amorphous In-Zn oxide (In:Zn = 1:1), In atom (bonded to 6 O; 3.99 Å from the defect) at an O vacancy (charge 0; the missing O was bonded to 1 In and 2 Zn; nearest metals Zn at 1.4 Å, Zn at 1.7 Å, In at 1.9 Å, Zn at 3.4 Å and Zn at 3.5 Å) | r²SCAN (remark: such values missed their lab check, which had only other elements; a learned potential made the glass; the sign means little, as η is near 1) | quadrupole coupling C_Q of ¹¹⁵In 159 MHz | field-gradient asymmetry η 0.95
amorphous In-Ga oxide (In:Ga = 3:1), In atom (bonded to 5 O and 1 H; to 5 O without the defect; 2.38 Å from the defect) at two interstitial H from a split H2 (charge 0; as one H on metal and a hydroxyl; the metals nearest to either H are In at 1.9 Å, In at 2.4 Å, Ga at 2.4 Å, In at 2.5 Å and In at 2.9 Å) | r²SCAN (remark: such values missed their lab check, which had only other elements; a learned potential made the glass) | quadrupole coupling C_Q of ¹¹⁵In 250 MHz | field-gradient asymmetry η 0.75
indium zinc oxide (amorphous, 2 In per 1 Zn), In atom (bonded to 5 O; 2.54 Å from the defect) at interstitial H (charge +1; as a hydroxyl; nearest metals In at 2.5 Å, In at 2.6 Å, Zn at 2.7 Å, In at 2.8 Å and Zn at 2.9 Å) | LAK on r²SCAN geometries (remark: such values missed their lab check, which had only other elements; a learned potential made the glass) | quadrupole coupling C_Q of ¹¹⁵In -49 MHz
amorphous InGaZnO_x (In/Ga/Zn molar ratio 10/1/1), In atom (bonded to 4 O; 3.43 Å from the defect) at an O vacancy (charge +2; the missing O was bonded to 2 In and 2 Zn; nearest metals Zn at 2.2 Å, In at 2.3 Å, In at 2.5 Å, Zn at 2.5 Å and In at 3.4 Å) | HSE06 on r²SCAN geometries (remark: such values missed their lab check, which had only other elements; a learned potential made the glass) | quadrupole coupling C_Q of ¹¹⁵In -301 MHz
amorphous InGaZnO_x (In/Ga/Zn molar ratio 1/1/2), In atom (bonded to 6 O; 3.54 Å from the defect) at interstitial H (charge -1; as H on metal; nearest metals Zn at 1.6 Å, Ga at 1.7 Å, Ga at 3.5 Å, In at 3.5 Å and In at 3.6 Å) | r²SCAN (remark: such values missed their lab check, which had only other elements; a learned potential made the glass; usually not the lowest form at this charge) | quadrupole coupling C_Q of ¹¹⁵In 259 MHz | field-gradient asymmetry η 0.46
amorphous InGaZnO_x (In/Ga/Zn molar ratio 2/1/2), In atom (bonded to 6 O at 2.04 to 2.24 Å), defect-free, quenched sample 6 | LAK on r²SCAN geometries (remark: such values missed their lab check, which had only other elements; a learned potential made the glass) | quadrupole coupling C_Q of ¹¹⁵In -206 MHz
indium zinc oxide (amorphous, 5 In per 1 Zn), In atom (bonded to 5 O; to 6 O without the defect; 2.20 Å from the defect) at an O vacancy (charge +2; the missing O was bonded to 3 In and 1 Zn; nearest metals In at 2.2 Å, In at 2.3 Å, Zn at 2.7 Å, In at 2.7 Å and In at 3.4 Å) | LAK on r²SCAN geometries (remark: such values missed their lab check, which had only other elements; a learned potential made the glass) | quadrupole coupling C_Q of ¹¹⁵In -193 MHz
amorphous InGaZnO_x (In/Ga/Zn molar ratio 3/2/1), In atom (bonded to 5 O; to 4 O without the defect; 3.42 Å from the defect) at an O vacancy (charge +2; the missing O was bonded to 2 In, 1 Ga and 1 Zn; nearest metals Ga at 2.0 Å, In at 2.1 Å, Zn at 2.2 Å, In at 2.2 Å and In at 3.4 Å) | r²SCAN (remark: such values missed their lab check, which had only other elements; a learned potential made the glass; the sign means little, as η is near 1) | quadrupole coupling C_Q of ¹¹⁵In -300 MHz | field-gradient asymmetry η 0.95
non-crystalline In2O3, In atom (bonded to 6 O at 2.13 to 2.45 Å), defect-free, quenched sample 7 | LAK on r²SCAN geometries (remark: such values missed their lab check, which had only other elements; a learned potential made the glass) | quadrupole coupling C_Q of ¹¹⁵In -166 MHz
indium gallium oxide (amorphous, 1 In per 5 Ga), In atom (bonded to 6 O; 2.77 Å from the defect) at an O vacancy (charge 0; the missing O was bonded to 2 In and 2 Ga; nearest metals Ga at 1.0 Å, Ga at 2.2 Å, In at 2.2 Å, In at 2.8 Å and Ga at 3.2 Å) | LAK on r²SCAN geometries (remark: such values missed their lab check, which had only other elements; a learned potential made the glass) | quadrupole coupling C_Q of ¹¹⁵In -195 MHz
indium gallium oxide (amorphous, 2 In per 1 Ga), In atom (bonded to 5 O; 3.65 Å from the defect) at an O vacancy (charge 0; the missing O was bonded to 2 In and 1 Ga; nearest metals In at 1.7 Å, Ga at 1.9 Å, In at 2.4 Å, In at 3.4 Å and In at 3.4 Å) | LAK on r²SCAN geometries (remark: such values missed their lab check, which had only other elements; a learned potential made the glass; it may ionize in a larger cell) | quadrupole coupling C_Q of ¹¹⁵In -166 MHz
amorphous InGaZnO_x (In/Ga/Zn molar ratio 5/1/6), In atom (bonded to 5 O; 2.18 Å from the defect) at an O vacancy (charge +2; the missing O was bonded to 2 In and 2 Zn; nearest metals In at 2.2 Å, Zn at 2.5 Å, Zn at 2.5 Å, Zn at 2.9 Å and Zn at 3.2 Å) | r²SCAN (remark: such values missed their lab check, which had only other elements; a learned potential made the glass; includes a lasting rearrangement of the glass) | quadrupole coupling C_Q of ¹¹⁵In 229 MHz | field-gradient asymmetry η 0.49
amorphous In-Ga-Zn oxide (In:Ga:Zn = 2:3:1), In atom (with a share of the trapped electrons; neighbours O at 2.16, 2.21 and 2.33 Å; H at 1.91 Å; nearest metal Ga at 2.55 Å; 1.74 Å from the defect) at an O vacancy holding one H (charge -1; as H on metal; the missing O was bonded to 2 In, 1 Ga and 1 Zn; nearest metals In at 1.7 Å, Zn at 2.2 Å, Ga at 2.3 Å, In at 3.1 Å and Ga at 3.4 Å) | LAK on r²SCAN geometries (remark: such values missed their lab check, which had only other elements; a learned potential made the glass; it may ionize in a larger cell; metals trap two of the electrons, and in HSE06 such forms are almost never as stable as charge +1) | quadrupole coupling C_Q of ¹¹⁵In 182 MHz | field-gradient asymmetry η 0.48
amorphous In-Ga-Zn oxide (In:Ga:Zn = 4:1:1), In atom (bonded to 5 O; to 6 O without the defect; 2.16 Å from the defect) at an O vacancy holding one H (charge -1; as H on metal; the missing O was bonded to 2 In, 1 Ga and 1 Zn; nearest metals Zn at 2.0 Å, In at 2.2 Å, In at 2.3 Å, Ga at 2.5 Å and Ga at 3.3 Å) | HSE06 on r²SCAN geometries (remark: such values missed their lab check, which had only other elements; a learned potential made the glass; it may ionize in a larger cell; metals trap two of the electrons, and in HSE06 such forms are almost never as stable as charge +1) | quadrupole coupling C_Q of ¹¹⁵In -111 MHz
indium gallium oxide (amorphous, 1 In per 1 Ga), In atom (bonded to 6 O at 2.10 to 2.55 Å), defect-free, quenched sample 5 | r²SCAN with semicore states (remark: such values missed their lab check, which had only other elements; a learned potential made the glass) | quadrupole coupling C_Q of ¹¹⁵In 298 MHz
amorphous In-Ga oxide (In:Ga = 1:2), In atom (with a share of the trapped electrons; neighbours O at 2.16, 2.20, 2.22 and 2.22 Å; nearest metal In at 2.87 Å; 2.96 Å from the defect) at an O vacancy holding one H (charge -1; as H on metal; the missing O was bonded to 1 In and 2 Ga; nearest metals Ga at 1.8 Å, In at 2.1 Å, Ga at 2.4 Å, In at 3.0 Å and Ga at 3.6 Å) | r²SCAN (remark: such values missed their lab check, which had only other elements; a learned potential made the glass; it may ionize in a larger cell; metals trap two of the electrons, and in HSE06 such forms are almost never as stable as charge +1) | quadrupole coupling C_Q of ¹¹⁵In 210 MHz | field-gradient asymmetry η 0.38
amorphous InGaZnO_x (In/Ga/Zn molar ratio 1/3/6), In atom (bonded to 5 O; 3.25 Å from the defect) at interstitial H (charge +1; as a hydroxyl; nearest metals Ga at 2.5 Å, Zn at 2.6 Å, In at 3.0 Å, Zn at 3.0 Å and Zn at 3.1 Å) | LAK on r²SCAN geometries (remark: such values missed their lab check, which had only other elements; a learned potential made the glass) | quadrupole coupling C_Q of ¹¹⁵In 149 MHz
amorphous InGaZnO_x (In/Ga/Zn molar ratio 3/1/2), In atom (bonded to 6 O; 3.59 Å from the defect) at interstitial H (charge -1; as H on metal; nearest metals In at 1.8 Å, Zn at 2.0 Å, Ga at 2.7 Å, In at 2.8 Å and Zn at 2.9 Å) | HSE06 on r²SCAN geometries (remark: such values missed their lab check, which had only other elements; a learned potential made the glass; usually not the lowest form at this charge; includes a lasting rearrangement of the glass) | quadrupole coupling C_Q of ¹¹⁵In 164 MHz
amorphous InGaZnO_x (In/Ga/Zn molar ratio 3/1/1), In atom (bonded to 6 O; 3.55 Å from the defect) at interstitial H (charge -1; as H on metal; nearest metals Zn at 1.6 Å, In at 2.0 Å, In at 2.7 Å, Ga at 3.1 Å and In at 3.4 Å) | r²SCAN (remark: such values missed their lab check, which had only other elements; a learned potential made the glass; usually not the lowest form at this charge) | quadrupole coupling C_Q of ¹¹⁵In -198 MHz | field-gradient asymmetry η 0.57
amorphous In-Zn oxide (In:Zn = 1:5), In atom (bonded to 5 O; 3.38 Å from the defect) at an O vacancy holding two H (charge 0; as two H on metals; the missing O was bonded to 4 Zn; nearest metals Zn at 1.9 Å, Zn at 1.9 Å, Zn at 2.3 Å, Zn at 2.4 Å and Zn at 3.1 Å) | HSE06 on r²SCAN geometries (remark: such values missed their lab check, which had only other elements; a learned potential made the glass) | quadrupole coupling C_Q of ¹¹⁵In -163 MHz
amorphous InGaZnO_x (In/Ga/Zn molar ratio 1/4/1), In atom (bonded to 6 O; 3.96 Å from the defect) at an O vacancy (charge 0; the missing O was bonded to 2 Ga; nearest metals Ga at 1.7 Å, Ga at 1.7 Å, Zn at 2.7 Å, Ga at 2.9 Å and Zn at 3.1 Å) | r²SCAN (remark: such values missed their lab check, which had only other elements; a learned potential made the glass) | quadrupole coupling C_Q of ¹¹⁵In 256 MHz | field-gradient asymmetry η 0.66
amorphous In-Ga-Zn oxide (In:Ga:Zn = 5:1:3), In atom (bonded to 6 O; 3.70 Å from the defect) at interstitial H (charge -1; as H on metal; nearest metals In at 1.8 Å, In at 1.9 Å, Zn at 2.8 Å, Ga at 2.9 Å and Zn at 3.2 Å) | r²SCAN (remark: such values missed their lab check, which had only other elements; a learned potential made the glass; usually not the lowest form at this charge) | quadrupole coupling C_Q of ¹¹⁵In -150 MHz | field-gradient asymmetry η 0.20
amorphous In-Ga-Zn oxide (In:Ga:Zn = 2:1:1), In atom (bonded to 6 O at 2.10 to 2.32 Å), defect-free, quenched sample 8 | r²SCAN with semicore states (remark: such values missed their lab check, which had only other elements; a learned potential made the glass) | quadrupole coupling C_Q of ¹¹⁵In 49 MHz
indium zinc oxide (amorphous, 1 In per 3 Zn), In atom (bonded to 5 O; 3.45 Å from the defect) at two interstitial H from a split H2 (charge 0; as one H on metal and a hydroxyl; the metals nearest to either H are Zn at 1.6 Å, Zn at 1.7 Å, Zn at 2.5 Å, Zn at 2.5 Å and In at 2.7 Å) | LAK on r²SCAN geometries (remark: such values missed their lab check, which had only other elements; a learned potential made the glass; includes a lasting rearrangement of the glass) | quadrupole coupling C_Q of ¹¹⁵In 144 MHz
amorphous InGaZnO_x (In/Ga/Zn molar ratio 2/1/3), In atom (bonded to 6 O; 3.88 Å from the defect) at an O vacancy holding two H (charge +2; as one H on metal and a hydroxyl; the missing O was bonded to 2 In and 2 Zn; nearest metals In at 2.1 Å, In at 2.2 Å, Zn at 2.6 Å, Zn at 3.1 Å and Zn at 3.2 Å) | HSE06 on r²SCAN geometries (remark: such values missed their lab check, which had only other elements; a learned potential made the glass) | quadrupole coupling C_Q of ¹¹⁵In 176 MHz
indium zinc oxide (amorphous, 1 In per 2 Zn), In atom (bonded to 5 O; 2.29 Å from the defect) at an O vacancy (charge 0; the missing O was bonded to 2 In and 2 Zn; nearest metals Zn at 2.1 Å, Zn at 2.2 Å, In at 2.3 Å, In at 2.6 Å and Zn at 3.3 Å) | r²SCAN (remark: such values missed their lab check, which had only other elements; a learned potential made the glass) | quadrupole coupling C_Q of ¹¹⁵In -275 MHz | field-gradient asymmetry η 0.38
amorphous InGaZnO_x (In/Ga/Zn molar ratio 1/2/1), In atom (bonded to 5 O; 3.62 Å from the defect) at an O vacancy (charge +2; the missing O was bonded to 2 Ga and 2 Zn; nearest metals Ga at 2.1 Å, Zn at 2.2 Å, Zn at 2.5 Å, Ga at 2.6 Å and Ga at 3.4 Å) | LAK on r²SCAN geometries (remark: such values missed their lab check, which had only other elements; a learned potential made the glass) | quadrupole coupling C_Q of ¹¹⁵In 326 MHz